Simulation summary

## C6H3B3F9K3 (P-1)
r²SCAN+rVV10 results
nearest neighbours (C–H): 1.09 Å
nearest neighbours (C–C): 1.40 Å
nearest neighbours (B–F): 1.42 Å
nearest neighbours (K–F): 2.57 Å

## FrMgAuS2 (Cmme)
r²SCAN+rVV10 results
nearest neighbours (Au–S): 2.33 Å
nearest neighbours (Mg–S): 2.47 Å
nearest neighbours (Fr–S): 3.57 Å

## CsMnP (P4/nmm)
r²SCAN+rVV10 results
nearest neighbours (Mn–P): 2.49 Å
nearest neighbours (Cs–P): 3.47 Å

## BaNi2Rh (R3m)
r²SCAN results
nearest neighbours (Ni–Ni): 2.44 Å
nearest neighbours (Ni–Rh): 2.45 Å
nearest neighbours (Ba–Ni): 2.92 Å

## Sc3Pd2Si3 (Cmcm)
r²SCAN results
nearest neighbours (Si–Si): 2.36 Å
nearest neighbours (Pd–Si): 2.42 Å
nearest neighbours (Sc–Si): 2.79 Å

## Fe10O11F9 (P1)
r²SCAN+U results
nearest neighbours (Fe–O): 1.85 Å
nearest neighbours (Fe–F): 2.02 Å

## Sr2ZnGa3 (Cm)
r²SCAN results
nearest neighbours (Zn–Ga): 2.66 Å
nearest neighbours (Ga–Ga): 2.70 Å
nearest neighbours (Sr–Ga): 3.17 Å

## CoRuRh2 (Pmmm)
r²SCAN results
nearest neighbours (Rh–Rh): 2.58 Å
nearest neighbours (Co–Ru): 2.63 Å

## Mg2Au6Sn (C2/m)
r²SCAN results
nearest neighbours (Mg–Au): 2.82 Å
nearest neighbours (Au–Au): 2.85 Å
nearest neighbours (Au–Sn): 2.88 Å

## Ra2ZnSb2 (Ibam)
r²SCAN+rVV10 results
nearest neighbours (Zn–Sb): 2.78 Å
nearest neighbours (Ra–Zn): 3.47 Å

## ScHfZnAl (F-43m)
r²SCAN results
nearest neighbours (Hf–Zn): 2.88 Å
nearest neighbours (Sc–Al): 2.88 Å
nearest neighbours (Sc–Zn): 2.88 Å

## Y2Ru3Ga (P63/mmc)
r²SCAN results
nearest neighbours (Ru–Ru): 2.63 Å
nearest neighbours (Ru–Ga): 2.67 Å
nearest neighbours (Y–Ru): 3.11 Å

## Na9Sn4 (P63/mmc)
r²SCAN results
nearest neighbours (Sn–Sn): 2.81 Å
nearest neighbours (Na–Sn): 3.14 Å
nearest neighbours (Na–Na): 3.19 Å

## TbVO2(SeO3)2 (P21/m)
r²SCAN results
nearest neighbours (V–O): 1.62 Å
nearest neighbours (Se–O): 1.67 Å
nearest neighbours (Tb–O): 2.26 Å

## ScCrMn (I212121)
r²SCAN results
nearest neighbours (Cr–Mn): 2.54 Å
nearest neighbours (Sc–Cr): 2.97 Å

## Sr2CrAmO6 (P21/c)
r²SCAN+U results
nearest neighbours (Cr–O): 1.99 Å
nearest neighbours (Am–O): 2.13 Å
nearest neighbours (Sr–O): 2.51 Å

## Sr3Pd3Bi4 (I-43d)
r²SCAN+rVV10 results
nearest neighbours (Pd–Bi): 2.85 Å
nearest neighbours (Sr–Pd): 3.16 Å

## SrAcAgSe3 (P21/m)
r²SCAN+rVV10 results
nearest neighbours (Ag–Se): 2.70 Å
nearest neighbours (Ac–Se): 3.07 Å
nearest neighbours (Sr–Se): 3.19 Å

## CoPt2Zn (Pmmm)
r²SCAN results
nearest neighbours (Co–Pt): 2.65 Å
nearest neighbours (Pt–Zn): 2.67 Å

## Nb5P3 (Pnma)
r²SCAN results
nearest neighbours (Nb–P): 2.44 Å

## PbLa2S4 (I-42d)
r²SCAN results
nearest neighbours (La–S): 2.91 Å
nearest neighbours (Pb–S): 2.99 Å

## MoNi12Sb3 (P4/mmm)
r²SCAN results
nearest neighbours (Mo–Ni): 2.52 Å
nearest neighbours (Ni–Ni): 2.52 Å
nearest neighbours (Ni–Sb): 2.59 Å

## Sr2CaMgSe4 (P2/m)
r²SCAN+rVV10 results
nearest neighbours (Mg–Se): 2.86 Å
nearest neighbours (Ca–Se): 2.93 Å
nearest neighbours (Sr–Se): 3.04 Å

## CaRhBi (Pnma)
r²SCAN results
nearest neighbours (Rh–Bi): 2.73 Å
nearest neighbours (Ca–Rh): 3.13 Å